DFT results

[r²SCAN+rVV10] clean Cu(111) surface, dicobalt hexacarbonyl tert-butylacetylene adsorbed, A = 1.48 nm² per cell (remark: a lower, reacted state exists; the adsorbed molecule has a nearly broken bond): shortest distance from the molecule's C to the surface's Cu = 2.01 Å, shortest distance from the molecule's Co to the surface's Cu = 2.51 Å, elongation of the molecule's most stretched Co-Co bond on adsorption = 41 %, net Bader charge of the adsorbed molecule = -0.97 e